Calculations on Nd4BI3Cl2 (C2/m, monoclinic) with r²SCAN+rVV10 yield a DOS at the Fermi level (SOC included) of 0.39 per eV per atom.
With r2SCAN, we obtain for Hf4InSnB2 (P-6m2, hexagonal) a DOS at the Fermi level (SOC included) of 0.39 per eV per atom.
Calculations on TaW2 (Fmmm, orthorhombic) with r2SCAN yield a DOS at the Fermi level (SOC included) of 0.43 per eV per atom and a cohesive energy with SOC of 7.64 eV/atom.
Calculations on Pd4Ag3Sn (I4/mmm, tetragonal) with r2SCAN yield a DOS at the Fermi level (SOC included) of 0.29 per eV per atom.